Simulation summary

[PBEsol] InGa3Al4As8 (C2, No. 5), P = 4.5 GPa: m_e* = 0.17 m_e
[r2SCAN] Y4AlIn3O12 (P-1): m_e* = 0.42 m_e
[r2SCAN] Pb2Cd2SnSe5 (C2/m, No. 12): m_e* = 0.19 m_e
[LDA] ordered In0.6Sc0.4N (C2/m, No. 12), uniaxial ε_[001] = +3%, ε_⊥ = 0: m_e* = 0.16 m_e